Simulation summary

1. cubic CNb (Fm3̄m, No. 225), cleavage on the (211) plane, a cut that shares one atomic plane's atoms between the two sides, with C outermost on one side and Nb on the other: RPBE on rescaled r2SCAN geometries (remark: not checked against measurements; may be of another magnetic state; this cut was chosen for its relaxed work, and a flat one may break fewer bonds) rigid decohesion energy (sum over both surfaces, no relaxation) 7.33 J m⁻², peak cohesive stress in unrelaxed cleavage, approximated by the stress at r2SCAN's peak-stress opening 49.0 GPa
2. fcc Cu(111) / ~10 Å melt-quenched TiN / fcc Cu(111) junction, lowest-E of 3 small samples, bottom → top, close-packed rows ∥, leads aligned: r2SCAN meta-GGA (remark: this method missed its lab check; a learned potential made the glass) rigid work of separation at the weakest rigid cut 2.14 J m⁻², W_sep (relaxed) at the weakest rigid cut 1.60 J m⁻², rigid W_sep between the lower Cu and the TiN 2.14 J m⁻², W_sep (rigid), TiN to upper Cu 2.29 J m⁻²
3. bcc W(110)/melt-quenched W₂C/bcc W(110) junction with a W₂C thickness of about 10 Å, small samples, N = 3, lowest-energy one taken, film stack named from the bottom layer upward, close-packed directions parallel: DFT (PBEsol) (remark: the same calculation in r2SCAN missed its lab check; a learned potential made the glass; the film has reacted with the leads) rigid work of separation at the weakest rigid cut 6.09 J m⁻², W_sep (relaxed) at the weakest rigid cut 5.01 J m⁻², rigid W_sep between the lower W and the W₂C 7.04 J m⁻², W_sep (rigid), W₂C to upper W 6.09 J m⁻²
4. tetragonal Al₃Nb (I4/mmm, No. 139), cleavage on the (001) plane, D022 structure, cut between atomic planes 2.14 Å apart, with Al outermost on one side and Nb and Al on the other: PBEsol on rescaled r2SCAN geometries (remark: not checked against measurements) rigid decohesion energy (sum over both surfaces, no relaxation) 4.68 J m⁻², peak cohesive stress in unrelaxed cleavage, approximated by the stress at r2SCAN's peak-stress opening 29.3 GPa
5. the fcc Ir(111) / about 20 Å of melt-quenched TaN / fcc Ir(111) junction, the lowest in energy of 3 small samples, listed from the bottom up, close-packed rows parallel, the two leads aligned: RPBE (remark: the same calculation in r2SCAN missed its lab check; a learned potential made the glass) rigid work of separation at the weakest rigid cut 3.13 J m⁻², W_sep (relaxed) at the weakest rigid cut 2.90 J m⁻², rigid W_sep between the lower Ir and the TaN 5.22 J m⁻², W_sep (rigid), TaN to upper Ir 5.31 J m⁻²
6. the fcc Rh(111) / about 10 Å of melt-quenched TiN / fcc Rh(111) junction, the lowest in energy of 3 small samples, listed from the bottom up, close-packed rows parallel, the two leads twinned: RPBE (remark: the same calculation in r2SCAN missed its lab check; a learned potential made the glass; the film is partly ordered) rigid work of separation at the weakest rigid cut 2.85 J m⁻², W_sep (relaxed) at the weakest rigid cut 2.35 J m⁻², rigid W_sep between the lower Rh and the TiN 4.44 J m⁻², W_sep (rigid), TiN to upper Rh 3.41 J m⁻²
7. CsCl-type RuAl(110) / about 5 Å of melt-quenched TaN / CsCl-type RuAl(110) junction, small samples, N = 3, lowest-energy one taken, film stack named from the bottom layer upward, close-packed directions parallel: RPBE (remark: the same calculation in r2SCAN missed its lab check; a learned potential made the glass; the film has reacted with the leads) rigid work of separation at the weakest rigid cut 3.73 J m⁻², W_sep (relaxed) at the weakest rigid cut 2.80 J m⁻², rigid work of separation (between the lower RuAl and the TaN) 3.73 J/m², rigid work of separation (between the TaN and the upper RuAl) 4.08 J/m²
8. bcc Mo(110) / about 10 Å of melt-quenched Ta / bcc Mo(110) junction, mean of 2 small samples, listed from the bottom up, close-packed rows parallel: r2SCAN meta-GGA (remark: this method missed its lab check; a learned potential made the glass; the film has at least partly crystallized; it has moments that may be an artifact) rigid work of separation at the weakest rigid cut 4.89 J m⁻², W_sep (relaxed) at the weakest rigid cut 4.61 J m⁻²
9. Si-terminated fluorite CoSi2(111) / about 10 Å of melt-quenched TaN / Si-terminated fluorite CoSi2(111) junction, lowest-E of 3 small samples, bottom → top, close-packed rows ∥, leads aligned: RPBE (remark: the same calculation in r2SCAN missed its lab check; a learned potential made the glass) rigid work of separation at the weakest rigid cut 2.68 J m⁻², W_sep (relaxed) at the weakest rigid cut 2.10 J m⁻², rigid work of separation (between the lower CoSi2 and the TaN) 2.68 J/m², rigid work of separation (between the TaN and the upper CoSi2) 3.66 J/m²
10. the fcc Cu(111) / about 10 Å of melt-quenched Ti3SiN4 / fcc Cu(111) junction, the lowest in energy of 3 small samples, listed from the bottom up, close-packed rows parallel, the two leads aligned: DFT (PBEsol) (remark: the same calculation in r2SCAN missed its lab check; a learned potential made the glass) rigid work of separation at the weakest rigid cut 2.13 J m⁻², W_sep (relaxed) at the weakest rigid cut 1.53 J m⁻², rigid W_sep between the lower Cu and the Ti₃SiN₄ 2.83 J m⁻², W_sep (rigid), Ti₃SiN₄ to upper Cu 2.13 J m⁻²
11. ~10 Å melt-quenched Ta₂N barrier between hcp Ru(0001) contacts, small samples, N = 3, lowest-energy one taken, film stack named from the bottom layer upward, close-packed directions parallel: r2SCAN meta-GGA (remark: this method missed its lab check; a learned potential made the glass; the film is partly ordered; it has moments that may be an artifact) rigid work of separation at the weakest rigid cut 4.67 J m⁻², W_sep (relaxed) at the weakest rigid cut 3.60 J m⁻², rigid W_sep between the lower Ru and the Ta₂N 5.46 J m⁻², W_sep (rigid), Ta₂N to upper Ru 5.28 J m⁻²
12. the bcc W(110) / about 7 Å of melt-quenched WO2 / bcc W(110) junction, the lowest in energy of 3 small samples, listed from the bottom up, close-packed rows parallel: RPBE (remark: the same calculation in r2SCAN missed its lab check; a learned potential made the glass; the film has reacted with the leads) rigid work of separation at the weakest rigid cut 1.71 J m⁻², W_sep (relaxed) at the weakest rigid cut 0.30 J m⁻², rigid W_sep between the lower W and the WO₂ 5.53 J m⁻², W_sep (rigid), WO₂ to upper W 5.51 J m⁻²
13. CsCl-type RuAl(110) / about 10 Å of melt-quenched Ta2N / CsCl-type RuAl(110) junction, mean of 3 small samples, listed from the bottom up, close-packed rows parallel: r2SCAN meta-GGA (remark: this method missed its lab check; a learned potential made the glass; the film has at least partly crystallized; it has moments that may be an artifact) rigid work of separation at the weakest rigid cut 4.29 J m⁻², W_sep (relaxed) at the weakest rigid cut 4.13 J m⁻²
14. bcc Mo(110)/melt-quenched TaN/bcc Mo(110) junction with a TaN thickness of about 10 Å, small samples, N = 3, lowest-energy one taken, film stack named from the bottom layer upward, close-packed directions parallel: r2SCAN meta-GGA (remark: this method missed its lab check; a learned potential made the glass; it has moments that may be an artifact) rigid work of separation at the weakest rigid cut 4.64 J m⁻², W_sep (relaxed) at the weakest rigid cut 3.48 J m⁻², rigid W_sep between the lower Mo and the TaN 4.64 J m⁻², W_sep (rigid), TaN to upper Mo 5.64 J m⁻²
15. bcc W(110)/melt-quenched W₂B/bcc W(110) junction with a W₂B thickness of about 10 Å, small samples, N = 3, lowest-energy one taken, film stack named from the bottom layer upward, close-packed directions parallel: RPBE (remark: the same calculation in r2SCAN missed its lab check; a learned potential made the glass; the film has reacted with the leads) rigid work of separation at the weakest rigid cut 5.56 J m⁻², W_sep (relaxed) at the weakest rigid cut 4.80 J m⁻², rigid W_sep between the lower W and the W₂B 5.57 J m⁻², W_sep (rigid), W₂B to upper W 6.05 J m⁻²
16. the bcc Mo(110) / about 7 Å of melt-quenched MoO2 / bcc W(110) junction, the lowest in energy of 3 small samples, listed from the bottom up, strained by up to 0.3%, close-packed rows parallel: DFT (PBEsol) (remark: the same calculation in r2SCAN missed its lab check; a learned potential made the glass; the film has reacted with the leads) rigid work of separation at the weakest rigid cut 2.39 J m⁻², W_sep (relaxed) at the weakest rigid cut 1.01 J m⁻², rigid W_sep between the lower Mo and the MoO₂ 6.65 J m⁻², W_sep (rigid), MoO₂ to upper W 9.71 J m⁻²